Simulation summary

r2SCAN+U gives CdInPuBr6 [P-31c] a fully spin-polarised energy range at the top of the valence band of 0.08 eV and an onset of opposite-spin states above the bottom of the conduction band of 1.13 eV.

r2SCAN+U predicts that Cs1 O19 P5 V3 [#8] has a fully spin-polarised energy range at the top of the valence band of 1.28 eV and an onset of opposite-spin states above the bottom of the conduction band of 0.88 eV.

DFT (r2SCAN) gives Eu1 K2 O15 Ta5 [#55] a fully spin-polarised energy range at the top of the valence band of 0.10 eV and an onset of opposite-spin states above the bottom of the conduction band of 2.58 eV.

r2SCAN+U predicts that F1 O5 V3 [#10] has a fully spin-polarised energy range at the top of the valence band of 1.65 eV and an onset of opposite-spin states above the bottom of the conduction band of 1.28 eV.

r2SCAN+U predicts that Ag2MnPuO6 [P-1] has a fully spin-polarised energy range at the top of the valence band of 0.34 eV and an onset of opposite-spin states above the bottom of the conduction band of 1.26 eV.

r2SCAN+U predicts that TiV(PO4)2 [P1] has a fully spin-polarised energy range at the top of the valence band of 0.21 eV and an onset of opposite-spin states above the bottom of the conduction band of 0.13 eV.

r2SCAN+U+rVV10 gives As4 Co1 F18 [#14] a fully spin-polarised energy range at the top of the valence band of 0.45 eV and an onset of opposite-spin states above the bottom of the conduction band of 0.89 eV.

r2SCAN+U gives Tl2Fe(SO4)2·6H2O Tutton salt a fully spin-polarised energy range at the top of the valence band of 1.41 eV and an onset of opposite-spin states above the bottom of the conduction band of 0.02 eV.